1. HgGeF6 (R-3): r2SCAN+rVV10 formation energy from the elements -2.31 eV per atom
2. LaCuAuAg (R3m): HSE03 calculated band gap E_g 0.00 eV
3. SiC (P3m1), +3% isotropic strain within the (11-20) plane: HSE06 calculated band gap E_g 2.35 eV [expt.: unstrained SiC (4H, P63mc): band gap = 3.2 eV (300 K)]
4. Cs3Ag3As2 (R-3m): r²SCAN mass density 5.423 g/cm^3, ⟨d_NN⟩ 3.011 Å, a 6.465 Å, c-axis length 22.13 Å, mean As-site bond distance (CN = 3) 2.544 Å